First-principles data

With DFT-r2SCAN, we obtain for InAg6Sb (I4/mmm) a volume of 19.3 Å3/atom.

Calculations on CoPS (Pca21) with DFT-r2SCAN yield a volume of 13.2 Å3/atom.